Simulation summary

When NiAu₄Cu₂ intermetallic (space group I4/mmm, tetragonal) is calculated with EAM (force field), the elastic constant C44 is 59.38 GPa, the isotropic Poisson ratio (VRH) is 0.383, the isotropic aggregate V_P is 3.310 km s⁻¹, the transverse wave speed c_T in a polycrystalline solid is 1.441 km s⁻¹ and the Debye temperature from elastic constants is 193.4 K.
We ran r²SCAN on ZrVAs (zirconium vanadium arsenide) (space group I4/mmm, tetragonal) and found that its minimum optical phonon frequency ω_min at the Γ point (imaginary modes negative) is 118.3 cm-1.